Relaxed structures from a DFT study of these cases:
- N on O's site with added H near the interface of amorphous Al2O3 on amorphous In3GaZn2O8
- N on O's site near the interface of amorphous Al2O3 on amorphous In3GaZn2O8

They can include metastable forms and reference structures, such as a clean host or a free molecule. Learned potentials proposed many of the starting structures, and made any amorphous part.

A periodic cell (Al52Ga10HIn30NO157Zn20, charge +3, net moment 1 μB), relaxed in r2SCAN:
271
Lattice="11 0 0 0 11 0 0 0 26.1985" pbc="T T T"
O 0.345 10.071 0.226
In 8.296 3.472 0.346
O 7.541 9.449 0.282
In 2.538 3.734 0.636
O 5.563 7.105 0.648
Zn 6.891 0.207 0.813
Zn 3.577 0.311 0.75
O 9.2 5.176 1.002
Ga 5.732 5.209 1.058
In 3.476 7.412 1.105
O 5.953 3.155 1.177
O 1.324 7.72 1.19
In 9.388 9.118 1.156
O 3.85 5.187 1.419
In 0.063 6.027 1.396
Zn 0.039 2.389 1.609
O 9.173 2.208 1.727
O 3.264 9.661 1.739
O 3.295 2.01 1.887
Zn 1.324 9.669 1.99
O 1.005 3.963 2.245
O 5.868 0.065 2.458
O 9.389 7.476 2.466
O 0.836 0.741 2.578
Zn 8.415 5.697 2.692
O 8.874 10.514 2.671
In 5.331 2.069 2.818
O 6.479 5.585 2.818
O 3.975 7.243 3.16
Ga 2.351 1.454 3.401
Zn 4.186 5.192 3.398
Zn 8.886 2.68 3.549
In 4.324 9.457 3.535
Ga 10.357 0.061 3.601
O 0.552 6.501 3.617
O 0.236 9.391 3.69
O 7.172 1.94 3.974
O 9.392 4.484 3.998
O 4.712 3.492 4.235
Zn 2.321 7.101 4.233
Ga 10.169 7.7 4.162
In 7.282 10.672 4.187
O 3.651 0.424 4.253
In 0.6 4.443 4.268
O 6.158 8.917 4.272
In 6.418 6.878 4.604
O 10.096 1.472 4.739
O 1.732 2.533 4.77
O 2.646 5.268 4.784
O 8.525 7.099 5.099
O 2.995 8.69 5.158
Zn 1.194 9.341 5.436
In 6.377 2.82 5.691
O 8.848 10.109 5.669
O 6.815 4.93 5.787
In 3.187 3.675 5.867
O 6.378 0.508 6.036
In 8.931 4.992 6.044
O 10.867 8.005 5.96
Zn 4.311 0.466 6.068
O 0.031 4.691 6.285
Zn 1.165 1.57 6.366
O 5.277 7.001 6.386
In 9.14 0.985 6.556
O 4.533 2.38 6.681
O 1.581 10.668 6.697
O 8.26 2.919 6.807
In 8.9 8.382 6.956
Zn 0.395 6.41 7.082
In 3.847 8.273 7.084
Zn 5.99 5.614 7.438
O 2.054 2.922 7.61
O 4.331 10.283 7.623
O 9.408 6.394 7.682
O 10.873 1.195 7.837
N 2.035 7.148 7.781
In 6.413 10.744 8.047
O 7.24 8.758 8.233
Ga 0.631 10.427 8.24
O 4.206 4.829 8.311
H 3.35 5.282 8.262
O 8.311 0.603 8.457
In 3.907 2.584 8.716
O 10.17 9.318 8.732
O 5.897 1.758 8.881
In 7.741 2.777 8.897
O 6.869 4.837 8.997
In 0.426 2.956 9.095
Zn 8.737 5.605 9.305
O 4.159 8.104 9.311
O 9.515 3.805 9.597
Zn 2.414 7.328 9.707
O 1.635 9.889 9.697
In 3.814 10.161 9.832
O 3.163 1.153 10.024
In 9.227 0.135 10.248
O 5.95 10.34 10.205
In 5.104 5.117 10.336
Ga 10.353 8.175 10.252
In 6.813 8.379 10.263
O 1.91 3.72 10.35
O 8.727 7.227 10.45
O 10.791 1.452 10.542
O 0.719 6.997 10.567
O 4.672 3.19 10.727
Zn 1.424 0.469 10.833
Zn 5.934 1.508 10.889
O 7.919 1.703 10.912
O 3.332 6.264 11.085
O 6.159 6.59 11.249
O 9.925 9.565 11.498
Ga 3.046 2.705 11.585
In 9.309 2.921 11.85
In 1.511 5.305 11.838
O 3.667 9.588 11.98
Zn 8.095 6.343 12.159
In 4.526 7.587 12.264
O 2.118 1.303 12.406
O 10.862 4.098 12.376
O 7.97 4.496 12.519
O 6.316 8.764 12.518
O 5.214 1.312 12.683
O 2.95 4.075 12.829
Zn 5.418 10.443 12.826
O 10.017 1.435 13.318
Ga 9.944 9.009 13.287
O 8.701 7.627 13.47
Ga 0.828 1.453 13.669
O 0.628 8.379 13.698
In 2.441 9.491 13.654
O 0.98 5.681 14.012
O 3.466 7.584 13.981
Al 10.975 4.269 14.116
Ga 5.862 2.131 14.172
O 5.687 3.975 14.174
Al 7.545 4.246 14.232
O 7.68 2.445 14.442
Zn 3.849 4.546 14.367
In 7.135 8.559 14.538
O 1.259 10.938 14.594
O 0.927 2.931 14.737
O 6.28 10.456 14.651
O 9.389 9.952 14.796
O 9.439 4.554 14.933
Al 0.752 7.108 14.937
In 9.109 1.112 15.215
O 7.286 5.741 15.306
O 3.06 9.419 15.71
O 10.204 7.275 15.833
Al 3.657 7.678 15.839
O 5.223 1.618 15.885
O 4.051 5.809 15.892
Al 8.971 5.984 15.919
O 5.632 7.722 15.906
O 1.926 6.928 16.21
Al 6.101 0.099 16.262
O 2.994 3.567 16.27
Al 9.756 8.985 16.285
Al 1.808 10.542 16.276
Al 5.783 5.888 16.354
Al 1.213 2.674 16.501
O 8.074 8.505 16.601
O 10.373 2.088 16.68
Al 2.373 5.231 16.677
O 7.786 0.428 16.767
O 2.058 1.171 16.855
Al 4.532 2.912 16.924
O 0.267 9.742 16.938
O 0.625 4.342 17.066
O 5.741 4.213 17.179
Al 9.759 3.585 17.423
O 5.484 9.887 17.388
O 8.884 5.171 17.493
Al 6.536 8.318 17.47
O 8.026 2.901 17.844
O 3.857 7.796 17.84
O 6.622 6.443 17.943
Al 7.256 4.485 18.092
O 2.569 10.286 18.216
Al 7.894 1.238 18.335
Al 4.08 9.446 18.343
O 4.204 2.073 18.419
O 2.526 5.334 18.437
Al 2.549 1.171 18.678
Al 0.811 9.646 18.669
O 1.397 2.572 18.791
Al 2.703 7.001 18.901
Al 1.091 4.375 19.056
O 1.295 8.009 19.141
O 6.454 0.631 19.178
O 10.174 3.51 19.213
O 6.813 8.585 19.238
O 10.122 9.102 19.267
O 9.301 0.892 19.365
Al 10.863 1.855 19.545
O 0.03 5.747 19.542
O 0.749 0.205 19.589
Al 7.194 6.851 19.674
Al 10.635 7.45 19.826
Al 5.062 1.601 19.927
O 7.484 4.787 19.857
Al 9.395 5.035 20.009
O 8.916 6.832 20.062
O 4.511 9.414 20.146
Al 6.365 10.036 20.288
Al 9.453 10.365 20.268
O 3.348 0.942 20.368
O 3.425 6.825 20.497
O 5.875 2.902 20.934
O 1.833 4.274 20.852
O 5.915 6.442 20.869
O 7.95 10.22 21.095
O 0.394 1.912 21.293
Al 6.098 4.696 21.306
Al 4.791 7.806 21.29
O 5.547 0.425 21.398
Al 0.915 0.2 21.477
Al 2.922 5.494 21.511
Al 3.8 10.579 21.462
O 0.14 7.47 21.62
O 2.098 9.87 21.567
O 9.742 4.616 21.706
O 10.405 10.347 21.742
O 6.11 8.821 21.986
Al 1.38 3.085 22.074
O 4.299 4.609 22.191
Al 6.412 1.763 22.261
Al 1.742 8.274 22.443
Al 0.018 5.669 22.573
O 1.743 6.365 22.58
O 3.589 8.193 22.628
O 8.102 2.178 22.712
Al 7.534 9.527 22.662
O 7.133 4.809 22.828
O 2.758 2.392 22.985
Al 8.694 3.911 22.959
O 0.689 4.077 23.323
O 3.955 10.892 23.299
O 0.975 0.415 23.438
Al 4.101 3.428 23.519
O 8.965 8.867 23.474
Al 10.424 9.985 23.452
O 5.55 2.407 23.682
O 7.016 10.984 23.653
Al 2.621 0.851 23.881
O 9.931 5.982 23.871
O 0.728 8.803 23.88
O 4.963 6.351 24.131
Al 8.341 1.226 24.242
Al 6.53 5.713 24.262
Al 4.123 7.832 24.254
Al 5.362 10.731 24.374
Al 9.219 7.394 24.493
O 9.783 0.27 24.583
O 9.315 3.45 24.581
Al 0.031 3.893 24.946
O 7.517 7.083 24.86
O 5.334 9.037 24.864
O 3.967 3.38 25.298
O 2.763 7.974 25.35
Al 0.487 0.614 25.37
O 2.308 0.631 25.556
Al 5.647 2.58 25.606
O 6.568 4.537 25.586
O 7.42 1.745 25.664
Al 0.982 8.408 25.664
O 5.151 0.736 25.826
O 0.401 2.347 25.843
O 10.22 7.8 25.879
Al 6.524 8.171 25.87
O 1.006 4.97 25.958

A periodic cell (Al52Ga10HIn30NO157Zn20, charge +2), relaxed in r2SCAN:
271
Lattice="11 0 0 0 11 0 0 0 26.1985" pbc="T T T"
O 7.515 9.443 0.234
O 0.335 10.125 0.209
In 8.302 3.451 0.295
In 2.516 3.761 0.575
O 5.586 7.098 0.629
Zn 3.532 0.37 0.732
Zn 6.841 0.18 0.8
O 9.254 5.132 0.964
Ga 5.723 5.203 1.044
In 9.386 9.175 1.046
In 3.501 7.449 1.09
O 5.932 3.151 1.171
O 1.338 7.789 1.204
O 3.838 5.211 1.397
In 0.074 6.088 1.359
Zn 0.025 2.494 1.57
O 9.171 2.213 1.716
O 3.269 9.719 1.725
O 3.26 2.066 1.886
Zn 1.328 9.731 1.955
O 1.004 4.03 2.262
O 9.375 7.484 2.336
O 5.872 0.074 2.481
O 0.847 0.753 2.573
Zn 8.42 5.688 2.611
O 8.847 10.491 2.625
In 5.284 2.087 2.821
O 6.507 5.611 2.794
O 3.98 7.291 3.155
Ga 2.324 1.535 3.42
Zn 4.113 5.253 3.373
Ga 10.311 0.133 3.51
Zn 8.836 2.765 3.506
In 4.386 9.542 3.482
O 0.538 6.604 3.663
O 0.169 9.428 3.729
O 7.124 2.009 3.947
O 9.392 4.555 3.999
Ga 10.133 7.788 3.993
O 3.692 0.538 4.227
O 4.701 3.588 4.214
Zn 2.317 7.205 4.25
O 6.214 8.928 4.227
In 7.327 10.703 4.202
In 0.604 4.513 4.279
O 9.971 1.519 4.619
In 6.412 6.915 4.575
O 1.708 2.569 4.817
O 2.619 5.342 4.795
O 2.98 8.878 5.045
O 8.737 7.265 5.134
Zn 1.252 9.679 5.335
In 6.381 2.989 5.621
O 8.939 10.121 5.694
O 6.865 5.127 5.752
In 3.197 3.731 5.874
O 6.441 0.488 6.011
Zn 4.42 0.553 6.027
In 8.963 5.033 6.059
O 0.053 4.739 6.304
O 5.13 7.026 6.298
O 0.332 8.164 6.308
In 9.166 1.068 6.509
Zn 1.173 1.686 6.539
O 4.624 2.46 6.647
O 8.164 3.011 6.762
O 1.285 10.77 6.874
In 3.723 8.343 7.001
In 8.947 8.441 7.018
Zn 0.384 6.274 7.316
Zn 5.929 5.737 7.428
N 1.444 7.882 7.433
O 10.649 1.925 7.621
O 2.184 3.022 7.638
O 4.324 10.343 7.561
O 9.391 6.422 7.713
In 6.436 10.715 8.021
O 7.238 8.715 8.243
Ga 0.897 9.58 8.216
O 4.184 4.87 8.313
H 3.283 5.22 8.332
O 8.343 0.571 8.386
In 3.974 2.555 8.7
O 5.938 1.72 8.887
In 7.773 2.76 8.865
O 6.801 4.862 8.937
O 10.142 9.251 8.85
In 0.393 3.058 9.137
O 3.939 8.08 9.109
Zn 8.63 5.608 9.312
O 9.431 3.857 9.691
In 3.87 10.117 9.814
O 1.698 9.706 9.879
O 3.184 1.096 9.97
Zn 2.341 7.557 9.995
In 9.323 0.091 10.14
O 5.967 10.291 10.187
In 5.04 5.128 10.322
In 6.859 8.378 10.317
O 1.915 3.725 10.366
Ga 10.289 8.096 10.378
O 10.825 1.436 10.469
O 8.674 7.178 10.507
O 0.648 6.904 10.583
Zn 1.438 0.457 10.72
O 4.67 3.17 10.711
Zn 5.984 1.496 10.895
O 7.965 1.629 10.868
O 3.344 6.26 11.16
O 6.145 6.575 11.237
O 9.879 9.538 11.537
Ga 3.054 2.667 11.586
In 9.284 2.883 11.856
In 1.533 5.261 11.879
O 3.715 9.518 11.988
Zn 8.066 6.292 12.215
O 2.108 1.248 12.355
O 10.861 4.038 12.384
In 4.571 7.521 12.354
O 7.935 4.446 12.536
O 6.35 8.735 12.544
O 5.236 1.28 12.674
Zn 5.422 10.408 12.836
O 2.94 3.993 12.861
O 10.017 1.392 13.319
Ga 9.938 8.993 13.321
O 8.704 7.591 13.497
Ga 0.836 1.419 13.64
O 0.627 8.35 13.699
In 2.449 9.464 13.652
O 0.962 5.642 14.02
O 3.442 7.55 14.012
Al 10.964 4.221 14.123
Ga 5.856 2.085 14.188
O 5.677 3.927 14.197
Al 7.532 4.2 14.253
Zn 3.829 4.471 14.402
O 7.675 2.399 14.453
In 7.149 8.544 14.572
O 1.274 10.914 14.59
O 0.913 2.879 14.742
O 6.268 10.433 14.664
O 9.38 9.92 14.83
O 9.421 4.522 14.921
Al 0.742 7.076 14.941
In 9.117 1.085 15.231
O 7.27 5.706 15.308
O 3.058 9.391 15.715
O 10.193 7.242 15.835
O 5.206 1.582 15.9
O 4.038 5.774 15.903
Al 8.96 5.948 15.917
Al 3.641 7.644 15.866
O 5.624 7.689 15.91
O 1.912 6.899 16.214
Al 6.091 0.069 16.28
O 2.984 3.535 16.278
Al 9.753 8.943 16.321
Al 1.805 10.512 16.286
Al 5.769 5.851 16.364
Al 1.2 2.647 16.512
O 8.065 8.471 16.62
O 10.361 2.065 16.699
Al 2.351 5.202 16.691
O 7.777 0.397 16.778
O 2.031 1.141 16.872
Al 4.514 2.873 16.949
O 0.266 9.706 16.945
O 0.613 4.319 17.05
O 5.727 4.174 17.193
Al 9.752 3.563 17.448
O 5.47 9.849 17.391
O 8.861 5.134 17.482
Al 6.52 8.28 17.48
O 8.015 2.866 17.853
O 6.606 6.409 17.947
O 3.844 7.757 17.853
Al 7.246 4.447 18.104
O 2.563 10.25 18.21
Al 7.88 1.206 18.349
O 4.177 2.025 18.436
O 2.521 5.31 18.442
Al 4.068 9.409 18.352
Al 2.509 1.129 18.704
Al 0.806 9.611 18.684
O 1.391 2.573 18.799
Al 2.693 6.968 18.939
Al 1.088 4.378 19.089
O 6.438 0.592 19.186
O 10.156 3.492 19.233
O 1.304 7.993 19.172
O 6.799 8.555 19.24
O 10.126 9.086 19.288
O 9.296 0.869 19.368
Al 10.854 1.845 19.545
O 0.005 5.742 19.496
O 0.763 0.206 19.563
Al 7.187 6.823 19.678
Al 5.031 1.542 19.942
O 7.475 4.747 19.864
Al 10.639 7.438 19.933
Al 9.399 5.044 20.023
O 8.892 6.816 20.058
O 4.503 9.372 20.145
Al 6.352 9.995 20.303
Al 9.442 10.345 20.275
O 3.327 0.879 20.389
O 3.418 6.79 20.531
O 5.863 2.85 20.926
O 1.831 4.305 20.877
O 5.906 6.405 20.859
O 7.94 10.202 21.097
O 0.402 1.906 21.281
Al 6.085 4.657 21.29
Al 4.795 7.775 21.285
O 5.526 0.369 21.412
Al 0.913 0.191 21.462
Al 3.756 10.485 21.491
Al 2.93 5.497 21.614
O 0.125 7.426 21.649
O 2.044 9.831 21.562
O 9.746 4.668 21.731
O 10.378 10.397 21.749
O 6.138 8.773 21.97
Al 1.373 3.088 22.07
Al 6.4 1.716 22.245
O 4.342 4.575 22.191
Al 1.685 8.152 22.397
Al 0.14 5.754 22.553
O 3.608 8.271 22.586
O 8.096 2.132 22.681
Al 7.549 9.489 22.66
O 7.135 4.771 22.807
O 1.912 6.317 22.788
Al 8.691 3.86 22.896
O 2.763 2.38 22.96
O 0.689 4.061 23.305
O 3.928 10.884 23.323
O 0.957 0.424 23.448
Al 10.447 9.979 23.443
Al 4.109 3.395 23.497
O 8.984 8.843 23.484
O 7.011 10.952 23.648
O 5.551 2.362 23.679
Al 2.601 0.861 23.875
O 0.743 8.804 23.881
O 10.134 5.928 24.004
O 5.003 6.389 24.101
Al 8.315 1.194 24.221
Al 6.544 5.689 24.23
Al 4.104 7.839 24.205
Al 5.351 10.72 24.367
O 9.265 3.483 24.543
Al 9.291 7.351 24.469
O 9.767 0.27 24.581
O 7.576 7.034 24.834
O 5.341 9.023 24.834
Al 10.946 4.119 24.883
Al 0.446 0.714 25.341
O 3.976 3.381 25.278
O 2.792 8.017 25.362
O 2.269 0.741 25.56
Al 5.643 2.573 25.596
O 6.558 4.525 25.573
Al 1.01 8.442 25.641
O 7.407 1.724 25.652
O 5.138 0.723 25.831
O 0.344 2.463 25.817
Al 6.537 8.135 25.805
O 10.253 7.811 25.873
O 1.034 5.047 25.96

A periodic cell (Al52Ga10HIn30NO157Zn20, charge +2), relaxed in r2SCAN:
271
Lattice="11 0 0 0 11 0 0 0 26.1985" pbc="T T T"
O 0.345 10.114 0.201
In 8.277 3.472 0.303
O 7.516 9.404 0.26
In 2.521 3.624 0.629
O 5.563 7.055 0.647
Zn 3.543 0.253 0.723
Zn 6.852 0.148 0.828
Ga 5.691 5.146 1.073
O 9.22 5.121 1.071
In 3.492 7.408 1.14
In 9.393 9.193 1.096
O 5.897 3.1 1.175
O 1.352 7.806 1.208
In 10.961 6.236 1.343
O 3.793 5.153 1.41
Zn 0.002 2.306 1.566
O 9.142 2.197 1.662
O 3.284 9.62 1.746
O 3.301 1.918 1.819
Zn 1.327 9.739 1.999
O 9.407 7.506 2.395
O 5.843 10.941 2.514
O 0.822 0.658 2.592
O 1.267 3.419 2.568
O 8.802 10.501 2.629
Zn 8.411 5.722 2.718
In 5.218 1.997 2.809
O 6.496 5.539 2.784
O 4.013 7.178 3.227
Ga 2.18 1.737 3.371
Zn 3.963 5.096 3.38
Zn 8.814 2.72 3.452
Ga 10.293 0.029 3.58
O 0.54 6.411 3.58
In 4.235 9.574 3.585
O 0.189 9.361 3.698
O 7.091 1.98 3.86
O 9.39 4.484 4.061
Ga 10.174 7.663 4.111
O 3.607 0.585 4.208
O 4.573 3.466 4.21
In 7.217 10.685 4.193
Zn 2.346 7.08 4.348
In 0.53 4.354 4.393
In 6.214 6.807 4.51
O 9.973 1.526 4.557
O 5.91 8.975 4.719
O 2.495 5.22 4.853
O 8.41 7.13 4.936
O 1.674 2.428 5.045
O 2.985 8.733 5.204
Zn 1.152 9.326 5.42
O 8.837 10.186 5.542
In 6.36 2.921 5.562
O 6.716 5 5.751
O 10.808 7.926 5.922
O 6.346 0.623 5.967
Zn 4.316 0.723 5.99
In 3.112 3.698 6.004
In 8.814 5.052 6.046
O 4.896 6.731 6.205
In 9.171 1.098 6.431
O 10.947 4.66 6.552
Zn 1.351 1.301 6.672
O 8.188 3.008 6.727
In 8.763 8.444 6.747
O 4.649 2.592 6.755
In 4.62 8.624 6.784
O 1.332 10.404 6.932
Zn 0.172 6.456 7.271
Zn 5.635 5.444 7.403
O 10.729 1.61 7.623
O 9.122 6.509 7.601
O 4.294 10.53 7.568
O 2.191 2.8 7.742
O 6.907 8.807 7.801
In 6.4 10.931 8.002
O 8.315 0.659 8.314
Ga 0.917 9.354 8.361
In 0.206 3.323 8.624
O 3.985 4.99 8.568
N 1.186 7.409 8.648
O 10.021 9.411 8.709
In 4.017 2.66 8.82
In 7.745 2.839 8.822
O 5.946 1.8 8.911
O 6.759 4.846 8.917
O 4.413 8.153 9.036
Zn 8.536 5.706 9.247
Zn 2.985 6.793 9.169
H 2.312 4.571 9.339
O 9.386 3.983 9.551
In 3.773 10.108 9.84
O 1.553 4.335 9.905
In 6.503 8.301 9.871
O 1.675 10.051 9.86
In 9.509 0.258 9.959
O 0.459 7.151 9.965
O 3.371 1.201 10.195
Ga 10.025 8.278 10.205
O 5.943 10.328 10.156
O 8.436 7.349 10.334
O 10.848 1.777 10.373
In 5.155 5.069 10.396
Zn 1.458 0.827 10.606
O 8.046 1.686 10.808
O 4.833 3.15 10.825
Zn 6.13 1.371 10.872
O 3.317 6.261 11.096
O 6.074 6.671 11.204
O 9.873 9.661 11.453
In 9.384 2.997 11.707
In 1.717 5.147 11.889
Ga 3.597 2.231 11.967
O 3.701 9.584 11.988
Zn 7.922 6.463 12.123
O 10.954 4.129 12.316
In 4.465 7.569 12.329
O 2.144 1.11 12.437
O 7.965 4.559 12.417
O 5.161 1.315 12.71
O 6.199 8.69 12.71
O 3.039 3.793 12.809
Zn 5.368 10.389 12.9
Ga 9.928 9.054 13.221
O 10.033 1.506 13.27
O 8.694 7.673 13.402
Ga 0.829 1.427 13.646
O 0.607 8.363 13.602
In 2.376 9.55 13.603
O 1.103 5.622 14.001
O 3.32 7.581 13.986
O 5.691 3.937 14.111
Al 0.006 4.255 14.066
Al 7.561 4.266 14.134
Ga 5.918 2.101 14.249
O 7.711 2.464 14.414
Zn 3.828 4.442 14.401
In 7.158 8.611 14.562
O 6.339 10.593 14.647
O 1.181 10.928 14.639
O 0.949 2.917 14.707
O 9.448 4.594 14.789
O 9.396 9.96 14.773
Al 0.8 7.102 14.855
In 9.131 1.116 15.183
O 7.278 5.738 15.242
O 10.218 7.263 15.735
O 3.063 9.445 15.671
Al 8.983 5.968 15.835
Al 3.625 7.684 15.828
O 5.225 1.632 15.934
O 4.045 5.808 15.85
O 5.626 7.729 15.898
O 1.902 6.935 16.203
Al 9.785 8.961 16.247
Al 6.125 0.118 16.304
O 3.003 3.571 16.255
Al 5.784 5.893 16.318
Al 1.806 10.536 16.299
Al 1.202 2.673 16.478
O 8.089 8.51 16.58
O 10.367 2.108 16.655
Al 2.346 5.24 16.676
O 7.813 0.442 16.774
O 2.037 1.177 16.874
Al 4.524 2.926 16.968
O 0.631 4.333 17.046
O 0.268 9.712 16.951
O 5.746 4.22 17.16
O 8.88 5.143 17.394
O 5.487 9.873 17.374
Al 9.768 3.58 17.458
Al 6.548 8.301 17.46
O 3.843 7.78 17.835
O 8.028 2.896 17.864
O 6.644 6.435 17.916
Al 7.272 4.492 18.07
O 2.572 10.273 18.193
Al 4.081 9.428 18.338
Al 7.907 1.235 18.353
O 4.189 2.075 18.449
O 2.532 5.329 18.432
Al 2.521 1.156 18.708
Al 0.81 9.622 18.689
O 1.404 2.593 18.831
Al 2.71 6.987 18.938
Al 1.104 4.395 19.098
O 6.456 0.607 19.169
O 10.166 3.509 19.241
O 1.322 8.009 19.182
O 6.823 8.569 19.223
O 10.144 9.094 19.308
O 9.316 0.889 19.378
O 0.011 5.754 19.495
O 0.78 0.218 19.578
Al 10.873 1.864 19.573
Al 7.211 6.835 19.67
O 7.504 4.776 19.841
Al 5.058 1.559 19.939
Al 10.66 7.449 19.951
Al 9.419 5.056 20.064
O 8.91 6.83 20.091
O 4.519 9.379 20.133
Al 6.37 10.003 20.294
Al 9.458 10.358 20.279
O 3.357 0.885 20.375
O 3.429 6.792 20.532
O 5.922 6.41 20.847
O 5.903 2.861 20.927
O 1.821 4.327 20.907
O 7.955 10.207 21.096
O 0.408 1.917 21.307
Al 6.107 4.666 21.294
Al 4.807 7.777 21.283
O 5.553 0.382 21.401
Al 0.924 0.196 21.484
Al 3.778 10.497 21.478
Al 2.947 5.504 21.628
O 2.068 9.839 21.569
O 0.162 7.419 21.664
O 9.781 4.66 21.768
O 10.391 10.392 21.756
O 6.149 8.776 21.954
Al 1.377 3.099 22.103
O 4.357 4.567 22.186
Al 6.418 1.724 22.253
Al 1.712 8.157 22.412
Al 0.175 5.758 22.603
O 3.628 8.258 22.596
O 8.113 2.127 22.718
Al 7.562 9.475 22.652
O 7.158 4.768 22.815
O 1.945 6.318 22.821
Al 8.715 3.853 22.932
O 2.782 2.37 22.95
O 3.962 10.874 23.309
O 0.98 0.425 23.439
O 0.733 4.064 23.376
Al 10.445 9.952 23.441
Al 4.12 3.391 23.504
O 8.988 8.819 23.484
O 5.56 2.355 23.683
O 7.023 10.921 23.654
Al 2.632 0.847 23.865
O 0.755 8.805 23.894
O 10.175 5.951 24.044
O 5.008 6.354 24.099
Al 8.312 1.153 24.24
Al 6.551 5.666 24.249
Al 4.107 7.802 24.219
Al 5.367 10.676 24.37
Al 9.29 7.348 24.496
O 9.78 0.246 24.571
O 9.289 3.509 24.585
O 5.351 8.981 24.839
O 7.581 7.007 24.862
Al 10.98 4.058 24.957
Al 0.478 0.662 25.32
O 3.964 3.341 25.282
O 2.801 7.985 25.377
O 2.302 0.664 25.542
Al 5.633 2.526 25.607
O 6.544 4.503 25.591
O 7.408 1.707 25.658
Al 1.035 8.464 25.658
O 5.158 0.668 25.838
O 0.388 2.397 25.819
Al 6.531 8.099 25.838
O 10.252 7.811 25.908
O 0.96 4.926 26.191
